formula & system & functional & remark & log10 of the ratio of the uptake rate on W(110) to that on Si₃N₄ at 150 °C & log10 of the ratio of the uptake rate on W(110) to that on Si₃N₄ at 250 °C & log10 of the ratio of the uptake rate on W(110) to that on Si₃N₄ at 350 °C \\
\hline
bare W(110) vs. amorphous Si₃N₄ (4.3 nm⁻² NH₂, 4.3 nm⁻² NH) & initial uptake of Mo(CO)6 after the inhibitor thiophene (100 Pa; a full layer wherever it stays), precursor at 10 Pa & transition-state theory on r2SCAN+rVV10 (no better than guessing on published processes) & this method missed its lab check on sticking probabilities; first steps on ideal surfaces, not a film's selectivity; one patch of a glass that a learned potential made; the slab has a lower form; this approach missed its lab check on selectivity; uptake on W(110) is rough & 4.2 & 3.0 & 2.3 \\